{"formula": "Na₄CdAs₂", "sg": "R3̄m, No. 166", "case": "tin dopant on an arsenic site, site fraction 1/14", "xc": "PET-OMat-S (machine-learned potential)", "substitution energy [eV]": 1.4}